Calculated properties

- V_O near the interface of an amorphous Al2O3 layer on bixbyite In2O3(001), 0.1 Å into the bixbyite In2O3 from interface 2, at a site bonded to 1 Al + 2 In: DFT-HSE06 (remark: one site in one model; one charge is only metastable; this method missed its lab check) EV-referenced ε(+2/+1) of bixbyite In2O3 3.05 eV, transition level below conduction band of bixbyite In2O3 (+2/+1) -0.44 eV, +2/+1 trap level above the valence band edge of amorphous Al2O3 2.58 eV, Ec − E(+2/+1), amorphous Al2O3 2.86 eV, EV-referenced ε(+2/0) of bixbyite In2O3 2.78 eV, transition level below conduction band of bixbyite In2O3 (+2/0) -0.18 eV